Simulation summary

According to r²SCAN with HSE06's shift, amorphous Si73Ba17Ge10 oxide (remark: a learned potential made the glass) has a calculated Tauc gap of 6.17 eV and a refractive index at 633 nm of 1.557.
According to r2SCAN, amorphous ZnO-MgO-SnO2 (25 mol% MgO and 6 mol% SnO2, balance ZnO) (remark: a learned potential made the glass) has an ε_s of 11.3.
At the r²SCAN+rVV10 level, amorphous La0.54Y0.24Al0.22O0.77N0.49 (remark: a learned potential made the glass) shows a ρ of 5.479 g/cm³, a Young's modulus E of 90.4 GPa, a mean number of nearest neighbours around a cation of 5.42, a mean bond distance of 2.346 Å and an energy of formation ΔE_f of -2.70 eV atom⁻¹.
According to r2SCAN, amorphous ZnO-In2O3-SiO2 (23.1 mol% SiO2 and 15.6 mol% In2O3, balance ZnO) (remark: a learned potential made the glass) has an ε_s of 11.6.
At the r²SCAN with HSE06's shift level, amorphous Zn30Sn28In24Ga18 oxide (remark: a learned potential made the glass) shows a refractive index at 633 nm of 2.057.
At the r2SCAN level, amorphous Te43As30S16Ge11 (remark: a learned potential made the glass) shows an ε_s of 19.9.
According to r²SCAN with HSE06's shift, amorphous Ge44Se39Te17 (remark: a learned potential made the glass) has a refractive index at 1550 nm of 3.660.
At the r²SCAN with HSE06's shift level, amorphous Se76Ge16As8 (remark: a learned potential made the glass) shows a refractive index at 1550 nm of 2.536.
At the r²SCAN with HSE06's shift level, amorphous S71Se19Ge5Te5 (remark: a learned potential made the glass) shows a refractive index at 1550 nm of 2.250.
According to r²SCAN with HSE06's shift, amorphous Zr59Nb34Ba7 oxide (remark: a learned potential made the glass) has a calculated Tauc gap of 4.39 eV and a refractive index at 633 nm of 2.160.
According to r²SCAN with HSE06's shift, amorphous Se55Ge33As12 (remark: a learned potential made the glass) has a refractive index at 1550 nm of 2.875.
According to r²SCAN with HSE06's shift, amorphous P2O5/Al2O3-doped SiO2 (13.8 mol% P2O5 and 6 mol% Al2O3) (remark: a learned potential made the glass) has a calculated Tauc gap of 7.73 eV and a refractive index at 633 nm of 1.483.
At the r2SCAN level, amorphous Te64Ge36 (remark: a learned potential made the glass) shows an ε_s of 35.7.
According to r²SCAN with HSE06's shift, amorphous Ta2O5-Bi2O3 (33 mol% Bi2O3, balance Ta2O5) (remark: a learned potential made the glass) has a calculated Tauc gap of 4.29 eV and a refractive index at 633 nm of 2.184.
At the r2SCAN level, amorphous ZnO-Ga2O3 (25.8 mol% Ga2O3, balance ZnO) (remark: a learned potential made the glass) shows an ε_s of 11.4.
At the r2SCAN level, amorphous ZrO2-Ta2O5-Sc2O3 (22.1 mol% Ta2O5 and 7.8 mol% Sc2O3, balance ZrO2) (remark: a learned potential made the glass) shows an ε_s of 21.0.
According to r²SCAN+rVV10, amorphous Te59Si30Se11 (remark: a learned potential made the glass) has a ρ of 4.359 g/cm³, a Young's modulus E of 16.3 GPa, an average coordination number of 2.63, a mean bond distance of 2.524 Å and an energy of formation ΔE_f of -0.0393 eV atom⁻¹.
At the r²SCAN with HSE06's shift level, amorphous Se76Si24 (remark: a learned potential made the glass; this method failed a lab check: Tauc gap, between like materials) shows a calculated Tauc gap of 1.93 eV.
According to r2SCAN, amorphous HfO2-SiO2-Y2O3-La2O3 (21 mol% SiO2, 7.2 mol% Y2O3 and 3.3 mol% La2O3, balance HfO2) (remark: a learned potential made the glass) has an ε_s of 16.9.
At the r2SCAN level, amorphous Si0.64Mg0.36O0.82N0.55 (remark: a learned potential made the glass) shows a per-atom formation energy of -2.116 eV atom⁻¹.
According to r²SCAN with HSE06's shift, amorphous Ge40S23Se21Sb16 (remark: a learned potential made the glass; this method failed a lab check: Tauc gap, between like materials) has a calculated Tauc gap of 0.709 eV.
According to r²SCAN with HSE06's shift, amorphous Ge32Te36Se32 (remark: a learned potential made the glass) has a refractive index at 1550 nm of 3.403.
According to r²SCAN with HSE06's shift, amorphous Ti29Nb26Ga23Pb22 oxide (remark: a learned potential made the glass) has a calculated Tauc gap of 3.86 eV and a refractive index at 633 nm of 2.199.
At the r2SCAN level, Co81Nb11P8 glass (remark: a learned potential made the glass) shows a ρ of 8.621 g/cm³, an average coordination number of 12.4, a mean bond distance of 2.555 Å and an energy of formation ΔE_f of -0.0138 eV atom⁻¹.
At the r²SCAN with HSE06's shift level, amorphous SrO-doped HfO2 (23 mol% SrO) (remark: a learned potential made the glass) shows a calculated Tauc gap of 5.53 eV and a refractive index at 633 nm of 1.983.
At the r²SCAN+rVV10 level, amorphous SiO2-Al2O3 (25 mol% Al2O3, balance SiO2) (remark: a learned potential made the glass) shows a ρ of 2.418 g/cm³, a Young's modulus E of 77.6 GPa, a mean number of nearest neighbours around a cation of 4.08, a mean bond distance of 1.687 Å and an energy of formation ΔE_f of -3.01 eV atom⁻¹.
According to r²SCAN+rVV10, amorphous S40As23Se23Ge14 (remark: a learned potential made the glass) has a ρ of 3.409 g/cm³, a Young's modulus E of 14.5 GPa, an average coordination number of 2.51, a mean bond distance of 2.312 Å and an energy of formation ΔE_f of -0.150 eV atom⁻¹.
At the r2SCAN level, amorphous Ge30As27Sb9Te34 (remark: a learned potential made the glass) shows an ε_s of 22.2.
According to r²SCAN with HSE06's shift, amorphous La2O3-ZrO2-TeO2 (19 mol% La2O3 and 8.3 mol% ZrO2, balance TeO2) (remark: a learned potential made the glass) has a calculated Tauc gap of 3.83 eV and a refractive index at 633 nm of 2.088.
At the r2SCAN level, amorphous SiO1.29N0.48 (remark: a learned potential made the glass) shows a per-atom formation energy of -2.307 eV atom⁻¹.
At the r2SCAN level, a-Si30.2Mg8.5O46N15.3 (remark: a learned potential made the glass) shows an ε_s of 6.25.
At the r²SCAN with HSE06's shift level, amorphous Al0.5Y0.5O0.93N0.38 (remark: a learned potential made the glass) shows a calculated Tauc gap of 4.12 eV and a refractive index at 633 nm of 1.999.